tetragonal (P42/nmc) Hf0.5Zr0.5O2:Sr with Sr at a cation-site fraction of 3.12% and compensating V_O at an O-site fraction of 1.56%, on a (111) polar-phase template at +3% epitaxial strain, in its own energetically favored orientation, one Zr16Hf15SrO63 quasirandom configuration / HSE06 on r2SCAN+rVV10 geometries (remark: not checked against measurements; the tetragonal cell is distorted, and is tetragonal only on average) / highest occupied energy level vs. that of the ferroelectric Pca2_1 film, aligned on the anions -0.03 eV / CBO with respect to the polar Pca21 film, aligned at the anions 0.36 eV
zinc-blende CdTe, As substitutional on Te (As_Te) / DD-RSH-CAM (remark: a lower state may be missing; a further charge may be stable; this method missed its lab check) / lowest stable defect charge state -1 e
fluorinated monoclinic HfO2(-111) at a coverage of 18.3 F nm⁻², one impact of a neutral 50 eV Ar atom, impinging along the normal 0.1 Å from the top atom (F), path 0.08 Å from F raised 1.8 Å above the top and 0.69 Å from Hf at the top, 0 K substrate / PBEsol on r2SCAN geometries (remark: not checked against measurements; one trajectory, not a mean) / net impact-induced energy change after slab relaxation, counting departed species at rest and taking the unimpacted slab plus free projectile as zero 7.97 eV
one additional O atom incorporated in an amorphous Ni50Zr50 matrix, in one cell, at the highest saddle of the easiest endless path, with nearby atoms Ni 1.92, Zr 2.06, Zr 2.10, Zr 2.17 Å away / r2SCAN (remark: a learned potential made the glass) / O Bader charge -1.34 e / approximate volume change per added O atom 8.0 Å^3 / maximum host-atom displacement (Ni atom) 0.53 Å
a-Ga-Zn-O (cation ratio Ga:Zn = 1:1), Ga atom (with a share of the trapped electrons; neighbours O at 1.96, 1.97 and 1.97 Å; nearest metal Zn at 2.41 Å; 2.56 Å from the defect) at interstitial H (charge -1; as a hydroxyl; nearest metals Zn at 2.4 Å, Ga at 2.5 Å, Ga at 2.6 Å, Zn at 2.7 Å and Ga at 3.0 Å) / HSE06 ΔSCF on r2SCAN geometries (remark: not checked against measurements; a learned potential made the glass; metals trap two of the electrons; includes a lasting rearrangement of the glass; without the cell's charged background, about 0.2 eV higher per unit of positive charge) / Ga 2p XPS binding energy shift vs. the mean over Ga atoms in the defect-free film -0.16 eV
NH2 adsorbed on Rh(111) precovered with 3.0 PF3 per nm², 1.01 nm² cell / RPBE//rev-vdW-DF2 (remark: the same calculation in rev-vdW-DF2 missed its lab check on clean surfaces) / E_f (vs. NH3(g), H2(g)) 0.07 eV / coverage-induced change in adsorption energy from the clean surface (positive if weaker) -0.01 eV
entrance-channel complex of the gas-phase abstraction Nb(N(CH3)2)5 + OH ⟶ Nb(CH3NCH2)(N(CH3)2)4 + H2O, calculated as a doublet / ωB97X-D3(BJ) / C-H internuclear distance for the bond broken in going from reactants to products 1.10 Å / Mayer bond order (MBO) of the C–H bond cleaved during the reaction 0.94 / distance between the O and H atoms that become bonded in the reaction 2.24 Å / Mayer bond order (MBO) of the O–H bond created during the reaction 0.00
near-interface H interstitial in GeO2/Ge(110), within amorphous GeO2, 1.8 Å off interface 2, attached to 1 O in charge state q = +1, to 1 O in charge state q = -1 / HSE06 (remark: one site in one model; a metastable level; the H stays a proton, with its electrons on the stack's own atoms; this method missed its lab check) / defect level for the vertical transition from charge -1 to 0, measured from the germanium valence band edge -0.01 eV / lattice relaxation energy following the vertical -1 → 0 transition 0.57 eV / ΔQ = (Σ mi ΔR_i²)^½ between charge states 0 and -1 7.0 amu^½ Å